Calculated properties

## unpassivated (10-10) face of wurtzite ZnO, ordered monolayer of the thiol C11H22S (R-SH → RS* + H*, R = undec-10-enyl, H* on a surface anion), 3.98 molecules/nm², 2 per cell
rev-vdW-DF2 results
number of gauche dihedrals in the tail chains: 0 per cell
number of adsorbate–surface bonds averaged over the molecules: 1.5 per molecule
average S–Zn bond length (molecule–surface): 2.34 Å

## clean (111) surface of copper, surface Cu atom (bonded to 9 Cu, and to I and In of the adsorbate; level with the adsorbate-free surface's top heavy atom) beside reacted InI3 (split into In (on Cu) and 3 × I (on Cu)), surface coverage 1.14 nm⁻²
RPBE ΔSCF on r2SCAN+rVV10 geometries results
remark: its lab check passed, but had no case like this; other products may be lower
Cu 2p3/2 core-level binding energy relative to EF (calibrated against one experimental peak): 932.82 eV
Cu 2p3/2 CLS relative to the substrate component: 0.00 eV

## CH3O adsorbed on the Rh(211) surface with 1.7 preadsorbed EtCp ligands per nm², 1.78 nm² surface supercell
RPBE//rev-vdW-DF2 results
remark: the same calculation in rev-vdW-DF2 missed its lab check on clean surfaces; the clean surface's cell may differ in width
adsorption energy difference from the bare surface (positive if weaker): 0.07 eV

## amorphous HfAl2O5, one Ne atom, at one cell's bottleneck, in a ring of 2 Al, 2 Hf and 4 O atoms, centred 1.65 Å from the nearest atom of the undisturbed glass, closest contact Ne to Al 2.15 Å
r2SCAN+rVV10 results
remark: not checked against measurements; a learned potential made the glass
gas permeation barrier, taken as the maximum insertion energy along the easiest path through the glass with respect to the free gas: 2.97 eV
Ea for diffusion (highest transition state on the easiest route through the glass vs. the most stable site): 2.46 eV
permeation-barrier zero-point correction ΔE_ZPE: 0.05 eV

## gas-phase formation of NbHI4 and SiI(CH3)3 from NbI5 and SiH(CH3)3 via ligand exchange
PBE0-D3(BJ)//ωB97X-D3(BJ) results
remark: not checked against measurements
Δ‡H at 298 K (singlet PES, referenced to separated reactants): 20.9 kJ/mol

## hexagonal boron nitride, Mg–N complex (Mg_B–N_B), at the measured lattice, charge 0, spin 1/2, about C1 symmetry, nucleus: N with 3 B at 1.43 to 1.44 Å, 2.87 Å from the atom with the most spin
HSE06 hybrid DFT results
nitrogen-14 hyperfine interaction tensor eigenvalue closest to zero: -0.38 MHz
¹⁴N principal hyperfine coupling constant (middle by magnitude): -0.78 MHz
largest-magnitude principal value of the ¹⁴N hyperfine tensor: 4.88 MHz
core-polarization contribution to the ¹⁴N isotropic hyperfine coupling constant: -1.89 MHz

## the reaction IrCl(CO)3* → Ir(CO)3* + Cl* on Si-terminated IrSi(011) (axes b < a < c) precovered with 7.6 Cl per nm², 1.57 nm² cell
r2SCAN+rVV10//rev-vdW-DF2 results
remark: the same calculation in rev-vdW-DF2 missed its lab check on clean surfaces' barriers; a bond is so stretched that an adsorbate may be little more than its pieces; the layer rearranges into a higher form than its reference, and a lower one may exist; an adsorbed state may be short-lived; it may split as it lands; the barrier may be far too high, as the path may not begin at the reactant's lowest pose
energy barrier for the surface reaction from the adsorbed initial state: 0.86 eV

## H–Si(100)(2×1) with one Si–H bond per dimer atom, band of the skeletal bend at C bonded to three C and N (mixed with the motion of the slab's own bonds; the lower in wavenumber of 2 such; 3 modes per cell) at the reacting site after the step Si-H* + Mo(NtBu)2(NMe2)2 → Si-Mo(NtBu)2(NMe2)* + HNMe2, 1.2 nm² supercell
r2SCAN+rVV10 results
remark: not checked against measurements; the product may have lower forms
infrared intensity per cell for polarization perpendicular to the surface: 0.3 km/mol

## amorphous In-Ga-Zn-O (In:Ga:Zn = 5:1:6), Zn atom (neighbours O at 1.97, 2.00 and 2.08 Å; H at 1.66 Å; nearest metal Zn at 3.00 Å; 1.66 Å from the defect) at an O vacancy holding one H (charge -1; as H on metal; the missing O was bonded to 1 In, 1 Ga and 2 Zn; nearest metals Ga at 1.5 Å, Zn at 1.9 Å, In at 2.0 Å, Zn at 2.7 Å and Zn at 2.8 Å)
r2SCAN meta-GGA results
remark: not checked against measurements; a learned potential made the glass; it may ionize in a larger cell; metals trap two of the electrons, and in HSE06 such forms are almost never as stable as charge +1; without the cell's charged background, about 0.2 eV higher per unit of positive charge; with the core hole its sign may differ
initial-state Zn 1s core-level binding energy shift relative to the Zn average in the defect-free film: 0.34 eV
initial-state contribution to the Zn 1s binding energy shift, referenced to the same atom with no defect present: 0.30 eV

## hydrogen-occupied oxygen vacancy (one H) in a-In-Hf-Zn-O, metal atomic ratio In:Hf:Zn = 3:1:2, charge state +1, H–In bonds 1.98 and 2.24 Å, H–Hf bond 2.28 Å, shortest H–O distance 2.67 Å
r2SCAN meta-GGA results
remark: a learned potential made the glass; this method's wavenumbers just missed their lab check
highest H vibrational frequency in the harmonic approximation: 1140 cm^-1
q_Bader(H): -0.55 e

## gaseous AlHBr, name: bromohydridoaluminium
binary-encounter-Bethe (BEB) theory on G0W0 levels//ωB97X-D3(BJ) results
remark: this method missed its lab check
maximum total electron ionization cross section σ_max: 8.44 Å²

## low quartz (silicon(IV) oxide), Al–F complex (Al_Si–F_i), N↑ − N↓ equivalent to 1 μB at q = +1 and 0 μB at q = 0
HSE06 hybrid DFT results
remark: the same atoms are lower as another defect; from an extrapolated curve; such values missed their lab check
reorganization energy in charge state +1, from the optimized geometry of charge state 0: 0.84 eV
Huang–Rhys factor in charge state +1, starting from the geometry of charge state 0: 21